First-principles data

## a bilayer of MoSiGeN4 (N-Ge-N-Mo-N-Si-N from the bottom) on MoSi2N4 midway between AbBcBbA BaAcAaB and AbBcBbA CbBaBbC stacking, sites lettered from the bottom, anions in capitals, strained to a common lattice
HSE06-D3(BJ) on r²SCAN+rVV10 geometries results
remark: not checked against measurements; sensitive to the layer spacing, which this method didn't relax
energy relative to AbBcBbA BaAcAaB stacking: 46.10 meV per unit cell

## a bilayer of WSiGeN4 (N-Si-N-W-N-Ge-N from the bottom) on MoSi2N4 in AbBcBbA AcCbCcA stacking, sites lettered from the bottom, anions in capitals, strained to a common lattice
HSE06-D3(BJ) on r²SCAN+rVV10 geometries results
remark: not checked against measurements; sensitive to the layer spacing, which this method didn't relax
energy relative to AbBcBbA BaAcAaB stacking: 122.88 meV per unit cell